First-principles data

RPBE run on Mn diffusion along the coincidence interface of Cu(111) with C-terminated 3C-SiC(-1-1-1), periodic interface cell with 13:9 surface cells, 13.9° between the lattices, SiC strain -1.4% × -1.4% (remark: the same calculation in r2SCAN missed its lab check; an idealized interface) finished: energy of the substitutional Mn above the most stable state of Mn there = 0.00 eV, energy of the pair of substitutional Mn and a vacancy on Cu sites above the most stable state of Mn there = 0.36 eV